Calculated properties

Calculations on SiClI3(ads) on Si-terminated WSi2(112), tetragonal phase with RPBE//rev-vdW-DF2 (remark: the same calculation in rev-vdW-DF2 missed its lab check; an adsorbate has partly split) yield an adsorption energy (negative if bound) of 0.10 eV and a formation energy (against HCl(g), SiH4(g), HI(g) and H2(g)) of -2.30 eV. Calculations on the rupture of the Si–N linkage upon HF2⁻ attack on Si(NH2)2(OH)–NHSiH3 (a molecular model of silicon nitride) in aqueous media (3 further explicit waters, etchant at 1 mol/L, associative path) with DLPNO-CCSD(T)/CBS//B3LYP-D4 plus ωB97M-V/SMD solvation (remark: this method missed its lab check; in ωB97M-V/SMD it lies below a neighboring minimum, so is no barrier from that side) yield a Gibbs energy of the second transition state relative to the separated reactants (H transfer, 25 °C) of 44.4 kJ/mol, a Gibbs energy of the third transition state relative to the separated reactants (H transfer, 25 °C) of 48.0 kJ/mol and a Gibbs energy of the fourth transition state relative to the separated reactants (Si-N breaks, 25 °C) of 7.3 kJ/mol. With transition-state theory on optB88-vdW//r2SCAN+rVV10 (no better than guessing on published processes), we obtain for the initial uptake of (cyclopentadienyl)tris(dimethylamido)hafnium after the inhibitor pyrrole (100 Pa; a full layer wherever it stays) on clean (110) surface of tungsten in comparison with amorphous SiO2 bearing 4.1 OH per square nanometer (precursor at 10 Pa) (remark: r2SCAN+rVV10 missed its lab check on sticking probabilities; first steps on ideal surfaces, not a film's selectivity; one patch of a glass that a learned potential made; the slab has a lower form; this approach missed its lab check on selectivity; uptake on SiO2 is rough; uptake on W(110) is rough) a log10 of the uptake rate on W(110) over that on SiO2 (150 °C) of -12.5, a log10 of the uptake rate on W(110) over that on SiO2 (250 °C) of -12.2 and a log10 of the uptake rate on W(110) over that on SiO2 (350 °C) of -12.0. Calculations on the aq. reaction producing SiF(OH)(CH3)2 + H2O from Si(OH)2(CH3)2 + HF (undissociated molecules at 1 mol/L in pure water, no explicit solvent) with ωB97M-V/C-PCM//B3LYP-D4 (remark: checked against only a few measurements) yield a Gibbs energy of reaction at 25 °C of -40.1 kJ/mol. Calculations on the loss of one Cl atom from adsorbed AlHCl to the Al/Sc-terminated Al3Sc(111) surface, leaving AlH* and Cl* with r2SCAN+rVV10//rev-vdW-DF2 (remark: the same calculation in rev-vdW-DF2 missed its lab check) yield an activation barrier from the adsorbed reactant of 0.30 eV. With transition-state theory on rev-vdW-DF2//r2SCAN+rVV10 (no better than guessing on published processes), we obtain for the initial uptake of MoOCl4 after the inhibitor pyridine (100 Pa; a layer with a one-molecule gap in each cell wherever it stays) on bare TiN(100) versus amorphous Al2O3 with 7.2 OH per nm² (precursor at 10 Pa) (remark: this method missed its lab check on sticking probabilities; first steps on ideal surfaces, not a film's selectivity; one patch of a glass that a learned potential made; the limits are for a further step that takes 1 s or no time; the slab has a lower form; this approach missed its lab check on selectivity; uptake on TiN(100) may be too high) a lower limit of log10 of the uptake rate on TiN(100) over that on Al2O3 (400 °C) of -3.7 and a upper limit of log10 of the uptake rate on TiN(100) over that on Al2O3 (400 °C) of 0.0. Calculations on ruthenium substituting for hafnium in monoclinic HfO2 (net spin 1 μB at charge -1 and 0 μB at charge -2) with DFT-HSE06 (remark: such energies were too low in their lab check) yield a vertical emission energy if radiative (electron capture at charge -1) of 0.69 eV and a vertical photoionization energy (electron release from charge -2) of 2.55 eV. Calculations on O_i in a-InGaZnO4 (quench rate 270 K/ps) (at a site where it rests at charge 0 as a peroxide ion, with O bonded to Ga at 1.84 Å, Zn at 2.01 Å, and O bonded to In at 2.13 Å) with HSE06 (relaxed in HSE06) (remark: a learned potential made the glass; not checked against measurements, and a related check on crystals missed; one site in one model; a lower form of another sort isn't counted) yield a transition level below conduction band (0/-1) of 0.76 eV, a transition level below conduction band (-1/-2) of 1.28 eV, a transition level above valence band (0/-1) of 1.64 eV and a transition level above valence band (-1/-2) of 1.13 eV. Calculations on adsorbed SiCl2 on the Si termination of C49-TiSi2(021) (indexed with a < c < b) with RPBE//rev-vdW-DF2 (remark: the same calculation in rev-vdW-DF2 missed its lab check) yield an adsorption energy (negative if bound) of -1.49 eV and a formation energy (against HCl(g), SiH4(g) and H2(g)) of -1.57 eV. With RPBE//r2SCAN+rVV10, we obtain for the reaction O-H* + SiMe2(NMe2)2 → O-SiMe2(NMe2)* + HNMe2 (SiMe2(NMe2)2 = bis(dimethylamino)dimethylsilane) on disordered RuO2/Ru(0001) with 3.8 OH nm⁻², a stand-in for ruthenium's native oxide (1.57 nm² cell) (remark: not checked against measurements; its electronic state is in doubt; one patch of a glass that a learned potential made; the gaseous product is hardly bound there) a reaction energy (from the separated reactants to the adsorbed products) of 1.43 eV. With DFT-r2SCAN, we obtain for a copper interstitial in alpha-Al2O3 (R-3c) (in the lowest form on its migration path) (remark: not checked against measurements) a lowest principal value of the elastic dipole (positive if it expands the crystal) (charge +1, Fermi level at the valence band top) of 11.5 eV, a middle principal value of the elastic dipole (positive if it expands the crystal) (charge +1, Fermi level at the valence band top) of 11.5 eV and a highest principal value of the elastic dipole (positive if it expands the crystal) (charge +1, Fermi level at the valence band top) of 28.3 eV. Calculations on an In atom (bonded to 5 O and 1 H; to 6 O without the defect; 2.24 Å from the defect) at an O vacancy holding one H (charge +1; as H on metal; the missing O was bonded to 2 In and 2 Zn; nearest metals Zn at 1.8 Å, Zn at 1.9 Å, In at 2.2 Å, In at 2.6 Å and Ga at 3.4 Å) in amorphous InGaZnO_x (In/Ga/Zn molar ratio 2/1/2) with LAK on r2SCAN geometries (remark: such values missed their lab check, which had only other elements; a learned potential made the glass) yield a quadrupole coupling C_Q of ¹¹⁵In of -200 MHz.